Simulation summary

r2SCAN on r2SCAN+rVV10 geometries gives intact adsorbed AlMe3 on α-cristobalite SiO2(101) surface with 4.9 single silanol groups per nm² (adsorbed at an areal density of 0.61/nm²) an adsorbate-induced vacuum level shift relative to the adsorbate-free surface of 0.23 eV.